First-principles data

## adsorbed C2H6 on Al-terminated Al3Ta(110)
r²SCAN+rVV10//rev-vdW-DF2 results
remark: the same calculation in rev-vdW-DF2 missed its lab check
adsorption energy ΔE_ads (exothermic negative): -0.21 eV
E_f (vs. CH4(g), H2(g)): 0.59 eV